When Cu1 Sr1 Ti1 [Cmcm, orthorhombic] is calculated with DFT-r2SCAN, the density is 3.92 g/cm³, the energy above competing phases is 146 meV/atom, the cohesive energy is 3.41 eV/atom and the states at Fermi level is 0.58 per eV per atom.
When V6InSn [Pm-3] (double counting: fixed, bands: pbesol, kelvin: 600) is calculated with PBEsol+DMFT at 600 K with a fixed double counting, paramagnetic, the paramagnet's gap by DMFT is 0.0 eV, the mass enhancement by DMFT is 1.58, the electronic heat capacity coefficient γ by DMFT, per formula unit is 65.2 mJ/(mol K²), the paramagnet's largest lasting local moment along one axis by DMFT is 0.63 μB and the largest instantaneous local moment along one axis by DMFT is 2.04 μB.